Calculated properties

When the (101) face of tetragonal Lu₂MoO₆ in I4̄2m, #121 (film thickness 15.4 Å) is calculated with PET-MAD-S 1.6 (machine-learned potential), the surface energy is 0.92 J m⁻².
When the (100) surface of Y3Cu2 in Cmmm (8.9 Å film) is calculated with PET-OMAD-S (machine-learned potential), the surface energy is 1.12 J m⁻².
We ran LDA on the (0001) face of hexagonal Ca₃Mg₄ in P6₃/m, #176 (film thickness 10.9 Å) (remark: doubtful: it includes the strain energy of another functional's geometry) and found that its surface energy is 0.73 J m⁻².
We ran r2SCAN-L on the (100) face of tetragonal In₄SbSe₃ in I4/mmm, #139 (film thickness 14.7 Å) (remark: doubtful: it includes the strain energy of another functional's geometry) and found that its surface energy is 0.27 J m⁻².
We ran HSE12s on the (100) face of orthorhombic CaMg₅Cu₂ in Immm, #71 (film thickness 10.2 Å) (remark: doubtful: it includes the strain energy of another functional's geometry) and found that its surface energy is 0.78 J m⁻².
We ran GGA-PBEsol on the (112̄0) face of hexagonal Zr₃NbC₂N₂ in P6̄m2, #187 (film thickness 6.3 Å) and found that its surface energy is 3.13 J m⁻².
When the (110) face of monoclinic Hf₆N₅ in C2/m, #12 (film thickness 13.7 Å) is calculated with GGA-PBEsol, the surface energy is 2.52 J m⁻².
We ran HISS on the (11-20) surface of La3Bi2S in P-3m1 (4.5 Å film) (remark: doubtful: it includes the strain energy of another functional's geometry) and found that its surface energy is 0.80 J m⁻².
We ran HISS on the (110) surface of Ti5Ni3 in P4/mmm (8.4 Å film) (remark: doubtful: it includes the strain energy of another functional's geometry) and found that its surface energy is 1.95 J m⁻².
When the (010) face of orthorhombic TiRu₆Si₅ in Cmmm, #65 (film thickness 6.2 Å) is calculated with PET-OMat-S (machine-learned potential), the surface energy is 1.69 J m⁻².
When the (110) face of tetragonal Zr₄WZn₃ in P4/mmm, #123 (film thickness 11.8 Å) is calculated with r²SCAN, the surface energy is 1.92 J m⁻².
We ran r2SCAN+D4 on the (010) face of monoclinic Ba₂SiO₄ in P2₁/m, #11 (film thickness 11.4 Å) and found that its surface energy is 0.71 J m⁻².
When the (010) face of rhombohedral Hg₂Zn₃Se₄Te in R3m, #160 (film thickness 6.3 Å) is calculated with r2SCAN+D4 (remark: doubtful: it includes the strain energy of another functional's geometry), the surface energy is 0.37 J m⁻².
When the (101̄0) face of trigonal LaAg₃Sb₂ in P3̄m1, #164 (film thickness 8.0 Å) is calculated with GGA-PBEsol, the surface energy is 0.93 J m⁻².
We ran r²SCAN on the (001) surface of Mg5Pt6Al in Immm (12.4 Å film) and found that its surface energy is 1.55 J m⁻².
When the (112̄0) face of trigonal Au₂Cu₂Sn₃Bi in P3m1, #156 (film thickness 10.7 Å) is calculated with HSE06 (remark: doubtful: it includes the strain energy of another functional's geometry), the surface energy is 0.67 J m⁻².
We ran r²SCAN on the (112̄0) face of rhombohedral Hf₂PSe in R3m, #160 (film thickness 3.6 Å) and found that its surface energy is 1.15 J m⁻².
We ran PET-OMat-S (machine-learned potential) on the (110) face of cubic ScZrRh₂ in Fm3̄m, #225 (film thickness 9.1 Å) and found that its surface energy is 1.34 J m⁻².
We ran rev-vdW-DF2 on the (100) face of tetragonal Rh₂In₂Sn in P4/mbm, #127 (film thickness 7.1 Å) (remark: doubtful: it includes the strain energy of another functional's geometry) and found that its surface energy is 1.16 J m⁻².
When the (110) face of tetragonal Y₅PtAu₄ in P4/mmm, #123 (film thickness 5.0 Å) is calculated with GGA-PBEsol, the surface energy is 1.08 J m⁻².
We ran r2SCAN+SOC on the (100) face of tetragonal FrLiPo in P4/nmm, #129 (film thickness 7.7 Å) (remark: doubtful: it includes the strain energy of another functional's geometry) and found that its surface energy is 0.25 J m⁻².
When the (100) face of tetragonal Y₄Ru₃Ni in I4/mmm, #139 (film thickness 7.1 Å) is calculated with r²SCAN, the surface energy is 1.67 J m⁻².
When the (001) surface of Sc5TiIn6 in Immm (6.6 Å film) is calculated with r²SCAN, the surface energy is 1.06 J m⁻².
When the (112̄0) face of trigonal SrLaAg₂Ge₂ in P3̄m1, #164 (film thickness 9.1 Å) is calculated with PET-OMAD-S (machine-learned potential), the surface energy is 0.99 J m⁻².